compound  symmetry  system  method  remark  ⁶⁹Ga A-tensor eigenvalue of least magnitude [MHz]  gallium-69 hyperfine parameter along the principal axis of second-strongest coupling [MHz]  ⁶⁹Ga A-tensor eigenvalue of largest magnitude [MHz]
wurtzite GaN  P63mc  Sn on Ga's site next to interstitial F, charge +1, spin 1/2, about C1 symmetry, nucleus: Ga with 4 N at 1.95 to 1.96 Å, 2.68 Å from the atom with the most spin  HSE06  the isotropic part lacks core polarization  -26.5  -28.2  -29.3
monoclinic Ga₂O₃  -  Sr(Ga) defect, charge 0, spin 1/2, on the Ga site with 6 O at a mean 2.00 Å, about C1 symmetry, nucleus: Ga with 6 O at 1.93 to 2.06 Å, 4.1 Å from the atom with the most spin  HSE06  a lower, rearranged state exists; the isotropic part lacks core polarization  -24.9  -30.7  -31.1